First-principles data

According to DFT-r2SCAN, a (110) slab of RuWO4 (P-421m, #113) has an E_vac − E_VBM of 5.12 eV.
At the r2SCAN+U level, the (010) surface of Rb7Cu6O13 (Cmcm) shows an E_vac − E_VBM of 4.14 eV.
At the DFT-r2SCAN level, the (0001) surface of LiAlW2N4 (P-3m1) shows an E_vac − E_VBM of 1.81 eV.
According to DFT-r2SCAN, a (100) slab of MnHfF6 (Fm-3m, #225) has an E_vac − E_VBM of 6.97 eV.
At the DFT-r2SCAN level, a (010) slab of Ca3DyAlTi3O12 (Pc, #7) (remark: 4f levels left out) shows an E_vac − E_VBM of 6.39 eV.
At the DFT-r2SCAN level, a (10-11) slab of RbAu (P63/mmc, #194) shows an E_vac − E_VBM of 3.05 eV.
At the r2SCAN+rVV10 level, a (0001) slab of Rb2Sr2Au3Bi (R-3m, #166) shows an E_vac − E_VBM of 2.23 eV.
At the DFT-r2SCAN level, a (10-1) slab of Ca2MgS3 (C2/m, #12) shows an E_vac − E_VBM of 5.22 eV.